DFT results

Cd₂BaK₂Se₄ in C2/m | DFT-PBEsol | ⟨d⟩ from the K site to its 14 NNs: 3.826 Å
defect chalcopyrite mercury selenogallate, uniaxially strained by +2% along [001] | DFT (LDA) | directionally averaged hole effective mass (harmonic mean): 0.219 m_e
RuPbBaGe₂ in I4mm | DFT-PBEsol | bulk modulus B: 80 GPa
ScSnCl5 in Immm | DFT-r2SCAN | mass density: 2.654 g/cm^3 | mean nearest-neighbour distance: 2.517 Å | a: 4.931 Å | b lattice parameter: 8.318 Å | lattice parameter c: 10.40 Å | average distance from the Cl site to its first coordination shell: 2.481 Å
Ca₅Se₂I₆ in C2/m | r²SCAN+rVV10 | enthalpy of formation: -1.98 eV per atom
YCd₂SrTe₄ in Imma, Imma-ordered, unlike-pair fraction 62% | DFT (LDA) | electronic DOS in a window of about ±0.4 eV centered on the Fermi energy: 0.421 states/eV per atom
ordered Cd₀.₂₅Mg₀.₇₅O in Pmm2 | DFT (LDA) | enthalpy of formation: -2.46 eV per atom
Y2PtZn in P4/mmm, on the lattice of Y2NiZn | DFT-HSE06 | C13: 70.77 GPa | C33: 142.2 GPa | C44: 48.56 GPa | ν_H: 0.296 | polycrystalline longitudinal sound velocity: 4.335 km s⁻¹ | transverse elastic wave velocity in the polycrystal: 2.332 km s⁻¹
BaNi4InO7 in F-43m, spins tetrahedral | DFT-PBEsol | largest local magnetic moment (spin contribution): 1.242 μ_B | electronic DOS in a window of about ±0.4 eV centered on the Fermi energy: 0.821 states/eV per atom
C₆H₂Cl₂N₂O in P2₁2₁2₁ | r²SCAN+D3(BJ) | theoretical minimum vertical band gap: 2.203 eV
ordered Ga₀.₆Al₀.₄P₀.₈Sb₀.₂ in Imm2 | DFT-PBEsol | theoretical minimum vertical band gap: 0.720 eV
CuTa in Pm-3m | OFR2 | electronic DOS in a window of about ±0.2 eV centered on the Fermi energy: 0.438 states/eV per atom | average Fermi velocity: 3.365 10⁵ m/s
Ga₂Se₂Te in I4₁md, +0.5% biaxial strain parallel to (100) | MS2 (remark: doubtful) | electron effective mass m*: 0.41 m_e
Pb₂HfCaO₆ in P4mm | WC | theoretical minimum vertical band gap: 1.707 eV
WV₂O₈ in P1, P1-ordered, unlike-pair fraction 30% | r²SCANh (remark: doubtful: it includes the strain energy of another functional's geometry) | energy relative to the Cm ordering with 20% unlike pairs: 25.02 meV per atom
delafossite silver indium oxide in R-3m, -3% biaxial strain parallel to (11-20) | DFT (LDA) | electron effective mass m*: 0.33 m_e
ordered Hf₀.₅Ti₁.₅P in I4mm | DFT-r2SCAN | bulk modulus B: 162 GPa
CuAgSe₂ in P2₁/c | WC (remark: doubtful: it includes the strain energy of another functional's geometry) | enthalpy of formation: -0.06 eV per atom
PdNiIn4 in P4/mmm | PET-OMat-S (machine-learned potential) | atomic volume: 21.4 Å3/atom
C3S8 in P-1, at 1.5 GPa | rVV10 | theoretical minimum vertical band gap: 1.388 eV
CdPb₂S₂Se in C2 | PET-MAD-S 1.6 (machine-learned potential) | arithmetic mean of the Voigt and Reuss shear moduli: 17.64 GPa | E_VRH: 47.96 GPa | highest Gamma-point phonon wavenumber of the calculated cell: 223.2 cm-1 | energy relative to the Imm2 ordering: 2.825 meV per atom | ν_H: 0.359 | polycrystalline longitudinal sound velocity: 3.315 km s⁻¹
LaMnRuP2 in C2 | PBEsol+DMFT | max. long-lived d moment (PM state): 0.462 μ_B | maximum instantaneous local moment of a d shell: 1.962 μ_B | quasi-particle mass in units of the bare band mass: 1.260
Zr₂PbBaO₆ in Amm2 | DFT-r2SCAN | atomic volume: 14.8 Å3/atom
Pt₂Co₃ in P-3m1, +1.5% biaxial strain parallel to (0001) | DFT-PBEsol | atomic volume: 12.9 Å3/atom